Au6In3Sb2 (P21/c) was studied in PET-OMat-S (machine-learned potential), where its bulk modulus B0 equals 67 GPa.
Within MACE-MPA-0 (machine-learned potential), Ru4CoAu4 (I4/mmm) is found to have a bulk modulus B0 of 177 GPa.
ordered BaMg2Sb0.5As0.5Bi (Cm) was studied in PET-OMat-S (machine-learned potential), where its bulk modulus B0 equals 36 GPa.
Within PBEsol, YSc2Pd4In (R-3m) is found to have a bulk modulus B0 of 120 GPa.
Within MACE-MPA-0 (machine-learned potential), Mg3Y3Au2Ag (P-62m) is found to have a bulk modulus B0 of 63 GPa.
CaPb2SnTeS3 (Pm) was studied in r2SCAN, where its bulk modulus B0 equals 42 GPa.
Co2Hf3Si4 (C2/m) was studied in PBEsol, where its bulk modulus B0 equals 179 GPa.
Within MACE-MPA-0 (machine-learned potential), Cu2ReCo3Si3 (Amm2) (remark: doubtful: it relaxed to a cell whose proportions differ from the given one's by over 8%) is found to have a bulk modulus B0 of 191 GPa.
Within PET-OMAD-S+D3(BJ) (machine-learned potential), GeGaSbSe (P3m1) (remark: doubtful: it relaxed to a cell whose proportions differ from the given one's by over 8%) is found to have a bulk modulus B0 of 41 GPa.
Within SevenNet-l3i5 (machine-learned potential), PdNi5 (P-3m1) is found to have a bulk modulus B0 of 219 GPa.
BaMgGe (P4/nmm) was studied in PBEsol, where its bulk modulus B0 equals 36 GPa.
Ta8RuAlC6 (P-6m2) was studied in PBEsol, where its bulk modulus B0 equals 275 GPa.